LiCa2Al in Fm-3m / r2SCAN meta-GGA / near-Fermi-level density of states (DOS, window half-width ≈ 0.2 eV) 0.550 states/eV per atom / average Fermi velocity 3.709 10⁵ m/s
GaBAsSb in R3m / PET-OMat-S (machine-learned potential) / elastic constant C11 123.6 GPa / elastic constant C12 44.10 GPa / elastic constant C13 28.64 GPa / elastic constant C33 82.66 GPa / elastic constant C44 -8.18 GPa